{"formula": "orthorhombic ordered Ga0.5Al0.5As0.5P0.5", "sg": "Pmc21", "xc": "DFT (PBEsol)", "energy of mixing from GaAlAs2 and GaAlP2 in the Pmc21 structure [meV/atom]": 2.961}